Computed values

Ba₂AgZn₃Sb₄ (barium silver zinc antimonide) in P4̄m2 / GGA-PBEsol / shear modulus (Hill average) 23.69 GPa / Young's modulus (Hill average) 62.05 GPa / elastic constant C11 81.36 GPa / elastic constant C12 48.44 GPa / elastic constant C13 35.41 GPa / elastic constant C33 88.22 GPa
hexagonal ZnTiO₃, As_Ti, 1 of 8 replaced / r²SCAN / net spin moment of the cell 1 μB / largest spin moment on one atom 0.181 μB
MgZrPtPd in F-43m, (110) surface, 9.2 Å film / HSE / computed band gap 0.0 eV
Mo₃B₂ (molybdenum boride) in P4/mbm, Mg_Mo (6-fold site), 16.7% Mg doping / GGA-PBEsol / density of states within about 0.4 eV of the Fermi level 0.347 states/eV per atom
Fe-Co-Pt-Ni compound FeCo₂Pt₅Ni₂ in P4/mmm, (110) facet, 5.7 Å thick / r²SCAN / surface energy 2.2 J/m2
SrBi₂O₆ (strontium bismuth oxide) in P3̄1m, Cu_Bi, 1 of 6 replaced / GGA-PBEsol / computed widest gap near the Fermi level 0.734 eV / computed gap between filled and empty levels 0.734 eV [experiment: undoped SrBi2O6 (P-31m): optical gap 2.0 eV (diffuse reflectance)]
GaAl₄AsSb₄(100) surface in Imm2, 6.4 Å thick / HSE / ionization potential 5.4 eV
TiIr2Al8 in Immm, Ru substituting for Ir, 1 in 6 / HSE / density of states within about 0.4 eV of the Fermi level 0.256 states/eV per atom
Hf₂Zr₂S₃Se₅ in P1, Zrᵢ (q = 0), 48-atom supercell / r2SCAN+D3(BJ) / largest shift of a host atom 0.189 Å
MgZn2Te3 in Cc / GGA-PBEsol / computed band gap 1.5 eV
CaNi2Ga in P63/mmc, (11-20) surface, 10.2 Å film / r2SCAN+rVV10 (remark: doubtful) / density of states within about 0.2 eV of the Fermi level 0.745 states/eV per atom
Hf-In compound Hf₅In₃ in P6₃/mcm, W_Hf (8-fold site), 1 of 20 replaced / GGA-PBEsol / density of states within about 0.4 eV of the Fermi level 0.794 states/eV per atom